First-principles data

Ti2WAl2 (C2/m) by rSCAN (remark: doubtful: it includes the strain energy of another functional's geometry) => formation energy -0.27 eV/atom
rhombohedral In5N3Sb2 (R3m) by MACE-MPA-0 (machine-learned potential) => formation energy 0.14 eV/atom